Crystal & Space group & System & Functional & Remark & Result \\
\hline
zinc metastannate & #8 & - & rigid-ion Morse (force field) & doubtful: it relaxed to a cell whose proportions differ from the given one's by over 8%; without LO-TO splitting & highest zone-center phonon frequency 840 cm⁻¹ \\
ordered Al$_{2}$Te$_{0.5}$Se$_{0.5}$P & #42 & external pressure of 3 GPa & DFT (LDA) & - & density of states within about 0.2 eV of the Fermi level 0.310 states/eV per atom \\
Cs$_{3}$Cl$_{2}$Br & #71 & - & vdW-DF-cx & doubtful & hole mass (harmonic mean over directions) 1.661 m_e \\
Ba$_{3}$GeTe$_{4}$ & #221 & - & RPBE & - & elastic constant C44 11.74 GPa \\